DFT results

Sn2GeSi9 (space group P31m), neutral Cu interstitial defect (Cu_{i}), 36-atom supercell, referenced to the pure elements | revPBE (remark: doubtful: it includes the strain energy of another functional's geometry) | E_f: 1.4 eV
FeB-type TiSi (space group Pnma), neutral Si vacancy, 32-atom cell, Ti-rich | GGA-PBEsol (remark: doubtful: it includes the strain energy of another functional's geometry) | E_f: 1.4 eV